- Ba2PtAl [R3m], (11-20) surface, 8.9 Å film: DFT-LDA work function Φ 2.77 eV
- hexagonal IrAl2(10-10) slab [P-62m, no. 189], 12.3 Å film: GGA-PBEsol work function Φ 4.72 eV
- monoclinic Ti2NbPd8(001) slab [C2/m, no. 12], 18.0 Å film: GGA-PBEsol work function Φ 4.12 eV
- CeAu4Zn2 [I4/mmm], (100) surface, 6.9 Å film: GGA-PBEsol work function Φ 4.54 eV
- BaIrCu [C2/m], (100) surface, 10.6 Å film: HSE06 hybrid DFT work function Φ 2.34 eV
- trigonal BaCaPt2Ga2(11-20) slab [P-3m1, no. 164], 8.8 Å film: GGA-PBEsol work function Φ 3.05 eV
- tetragonal Ti4CSb2(001) slab [I4/mmm, no. 139], 7.0 Å film: GGA-PBEsol work function Φ 3.65 eV
- orthorhombic CsVSe3(110) slab [C222_1, no. 20], 12.9 Å film: r2SCAN meta-GGA work function Φ 3.95 eV